Calculated properties

Calculations on Al₂NiRu (Fm-3m) with DFT-PBE yield an elastic stiffness constant C44 of 114.4 GPa, a VRH Poisson's ratio of 0.297, an aggregate compressional wave velocity VP of 6.534 km/s, a vt (polycrystal) of 3.513 km/s and a ΘD (elastic) of 499.0 K.

Calculations on HfMo2N3 (P-3m1) with PET-OMat-S (machine-learned potential) yield an elastic stiffness constant C44 of 158.1 GPa, a VRH Poisson's ratio of 0.349, an aggregate compressional wave velocity VP of 6.277 km/s, a vt (polycrystal) of 3.023 km/s and a ΘD (elastic) of 459.7 K.

With SevenNet-0 (machine-learned potential), we obtain for PbSeSn₂Te₂ (P3m1) an elastic stiffness constant C44 of 13.18 GPa, a VRH Poisson's ratio of 0.356, an aggregate compressional wave velocity VP of 2.887 km/s, a vt (polycrystal) of 1.365 km/s and a ΘD (elastic) of 144.0 K.

With DFT-PBE, we obtain for AlAs₂BiGa₂ (I-4m2) (with the lattice vectors of Ga₂AlAs₂Sb) (remark: doubtful) an elastic stiffness constant C44 of 37.69 GPa, a VRH Poisson's ratio of 0.294, an aggregate compressional wave velocity VP of 4.212 km/s, a vt (polycrystal) of 2.273 km/s and a ΘD (elastic) of 256.2 K.